Simulation summary

Within r²SCAN, monoclinic Rb$_{2}$Li$_{2}$SiO$_{4}$ (C2/m) is found to have a lowest optical phonon at the zone centre (negative if imaginary) of -261.0 cm⁻¹, a mean electronic relative permittivity of 3.210 and a long-wavelength refractive index (mean over directions) of 1.792. Within r²SCAN, cubic Cs$_{2}$SrCaBr$_{6}$ (Fm$\bar{3}$m) is found to have a lowest optical phonon at the zone centre (negative if imaginary) of -26.75 cm⁻¹.